Computed values

Q: What does DFT-r2SCAN give for La2Ir4Ga3Sn (P-4m2)?
A: The elastic constant (C11) is 186 GPa, the elastic constant (C12) is 114 GPa, the elastic constant (C13) is 118 GPa, the elastic constant (C33) is 202 GPa, the elastic constant (C44) is 35.4 GPa and the elastic constant (C66) is 37.4 GPa.

Task: estimate the r2SCAN+rVV10 result for C<sub>4</sub>H<sub>7</sub>NO<sub>2</sub>S (#19).
Answer: elastic constant (C44) 11.9 GPa, elastic constant (C55) 9.5 GPa and elastic constant (C66) 8.0 GPa

Task: estimate the r2SCAN+rVV10 result for GeIr<sub>2</sub>Se<sub>5</sub> (#10).
Answer: elastic constant (C44) 15.4 GPa, elastic constant (C55) 24.3 GPa, elastic constant (C66) 52.5 GPa, elastic constant (C15) 1.2 GPa, elastic constant (C25) 7.0 GPa and elastic constant (C35) -0.2 GPa

Q: What does r2SCAN+rVV10 give for AgBS<sub>2</sub> (#15)?
A: The elastic constant (C44) is 8.1 GPa, the elastic constant (C55) is 44.8 GPa, the elastic constant (C66) is 18.9 GPa, the elastic constant (C15) is 7.0 GPa, the elastic constant (C25) is -4.0 GPa and the elastic constant (C35) is -29.0 GPa.

Q: What does DFT-r2SCAN give for In<sub>8</sub>Au<sub>3</sub>Sr<sub>3</sub> (#12)?
A: The elastic constant (C44) is 33.3 GPa, the elastic constant (C55) is 19.0 GPa, the elastic constant (C66) is 22.2 GPa, the elastic constant (C15) is -1.1 GPa, the elastic constant (C25) is -12.7 GPa and the elastic constant (C35) is 7.2 GPa.

Q: What does r2SCAN+rVV10 give for C<sub>12</sub>H<sub>7</sub>BrN<sub>2</sub>O<sub>2</sub>S (#2)?
A: The elastic constant (C11) is 19.2 GPa, the elastic constant (C12) is 9.3 GPa, the elastic constant (C13) is 8.0 GPa, the elastic constant (C22) is 23.1 GPa, the elastic constant (C23) is 9.5 GPa and the elastic constant (C33) is 23.6 GPa.

Q: What does DFT-r2SCAN give for PdZnLa<sub>2</sub>O<sub>6</sub> (#14)?
A: The elastic constant (C11) is 249 GPa, the elastic constant (C12) is 132 GPa, the elastic constant (C13) is 135 GPa, the elastic constant (C22) is 192 GPa, the elastic constant (C23) is 115 GPa and the elastic constant (C33) is 254 GPa.

Task: estimate the DFT-r2SCAN result for RuMoTaTi (#216).
Answer: elastic constant (C11) 408 GPa, elastic constant (C12) 143 GPa and elastic constant (C44) 78.4 GPa

Q: What does r2SCAN+rVV10 give for C<sub>23</sub>H<sub>28</sub>N<sub>2</sub>O<sub>5</sub> (#5)?
A: The elastic constant (C46) is 1.7 GPa.

Q: What does r2SCAN+rVV10 give for ScCaSb<sub>2</sub> (#166)?
A: The elastic constant (C11) is 74.1 GPa, the elastic constant (C12) is 32.3 GPa, the elastic constant (C13) is 48.8 GPa, the elastic constant (C33) is 66.9 GPa, the elastic constant (C44) is 37.2 GPa and the elastic constant (C14) is 21.4 GPa.

Task: estimate the DFT-r2SCAN result for HfH<sub>2</sub>S (#160).
Answer: elastic constant (C11) 269 GPa, elastic constant (C12) 79.9 GPa, elastic constant (C13) 45.3 GPa, elastic constant (C33) 275 GPa, elastic constant (C44) 68.1 GPa and elastic constant (C14) 13.2 GPa

Task: estimate the r2SCAN+U result for V<sub>2</sub>Y<sub>2</sub>O<sub>7</sub> (#2).
Answer: elastic constant (C45) -11.4 GPa, elastic constant (C46) -0.5 GPa and elastic constant (C56) -1.8 GPa

Q: What does DFT-r2SCAN give for magnesium metavanadate (#15)?
A: The elastic constant (C44) is 28.8 GPa, the elastic constant (C55) is 34.5 GPa, the elastic constant (C66) is 46.1 GPa, the elastic constant (C15) is 0.0 GPa, the elastic constant (C25) is -6.7 GPa and the elastic constant (C35) is -0.9 GPa.

Task: estimate the DFT-r2SCAN result for Zr<sub>6</sub>O (#162).
Answer: elastic constant (C11) 190 GPa, elastic constant (C12) 87.2 GPa, elastic constant (C13) 69.5 GPa, elastic constant (C33) 211 GPa, elastic constant (C44) 53.1 GPa and elastic constant (C15) 12.3 GPa

Q: What does DFT-r2SCAN give for SnGa<sub>4</sub>Zn<sub>3</sub>La<sub>2</sub> (#115)?
A: The elastic constant (C11) is 111 GPa, the elastic constant (C12) is 44.2 GPa, the elastic constant (C13) is 56.3 GPa, the elastic constant (C33) is 130 GPa and the elastic constant (C66) is 47.1 GPa.

Task: estimate the r2SCAN+rVV10 result for Gd<sub>2</sub>BaTe<sub>4</sub> (#62).
Answer: elastic constant (C44) 26.4 GPa, elastic constant (C55) 16.2 GPa and elastic constant (C66) 21.9 GPa

Q: What does r2SCAN+U give for Mn3V2Si3O12 (P-1)?
A: The elastic constant (C24) is -3.1 GPa, the elastic constant (C25) is 2.5 GPa, the elastic constant (C26) is 3.9 GPa, the elastic constant (C34) is 3.7 GPa, the elastic constant (C35) is 0.1 GPa and the elastic constant (C36) is -5.0 GPa.

Q: What does r2SCAN+rVV10 give for La<sub>4</sub>SiAsTe<sub>2</sub> (#10)?
A: The elastic constant (C11) is 109 GPa, the elastic constant (C12) is 32.5 GPa, the elastic constant (C13) is 46.2 GPa, the elastic constant (C22) is 108 GPa, the elastic constant (C23) is 46.1 GPa and the elastic constant (C33) is 93.3 GPa.

Task: estimate the DFT-r2SCAN result for CaHfO3 (Imma).
Answer: elastic constant (C44) 85.0 GPa, elastic constant (C55) 102 GPa and elastic constant (C66) 90.0 GPa

Task: estimate the DFT-r2SCAN result for ZnMg<sub>11</sub>La (#12).
Answer: elastic constant (C46) 0.0 GPa

Task: estimate the r2SCAN+rVV10 result for C<sub>14</sub>H<sub>14</sub>CdN<sub>2</sub>O<sub>5</sub> (#2).
Answer: elastic constant (C45) 4.4 GPa, elastic constant (C46) -3.9 GPa and elastic constant (C56) -1.7 GPa

Task: estimate the r2SCAN+rVV10 result for InY<sub>2</sub>Se (#63).
Answer: elastic constant (C44) 32.4 GPa, elastic constant (C55) 76.9 GPa and elastic constant (C66) 34.2 GPa

Q: What does r2SCAN+rVV10 give for AuAgBaGeSe<sub>4</sub> (#5)?
A: The elastic constant (C11) is 75.7 GPa, the elastic constant (C12) is 26.1 GPa, the elastic constant (C13) is 32.3 GPa, the elastic constant (C22) is 45.1 GPa, the elastic constant (C23) is 25.2 GPa and the elastic constant (C33) is 66.4 GPa.

Task: estimate the DFT-r2SCAN result for CdCu<sub>2</sub>SiSe<sub>3</sub>S (#8).
Answer: elastic constant (C11) 115 GPa, elastic constant (C12) 40.3 GPa, elastic constant (C13) 58.8 GPa, elastic constant (C22) 120 GPa, elastic constant (C23) 57.5 GPa and elastic constant (C33) 86.8 GPa